First-principles data

Calculations on Rb3CrF7 [P4/mbm] with r2SCAN+U yield a formation energy of -2.96 eV/atom.

With HSEsol, we obtain for Na2Al3AsTe4 [No. 1] a volume of 30.6 Å³/atom.

Calculations on KCoO2 [No. 14] with r2SCAN+U yield a magnetic moment of 0.00 μB/atom.

Calculations on Mn2Se2O7 [No. 5] with r2SCAN+U+rVV10 yield a density of 4.30 g/cm³ and an energy above competing phases of 74 meV/atom.

With r2SCAN meta-GGA, we obtain for Ba2CdO3 [No. 63] an electronic permittivity by r2SCAN of 4.35.

Calculations on InSnI2Cl [No. 8] with HSEsol yield a volume of 42.7 Å³/atom.

Calculations on Sr2MnO3F [P4/nmm] with r2SCAN+rVV10 yield a density of 5.20 g/cm³ and a cohesive energy of 5.47 eV/atom.

With HSE06 hybrid DFT, we obtain for MnScSb2O6 [P-1] a calculated least direct gap of 2.79 eV.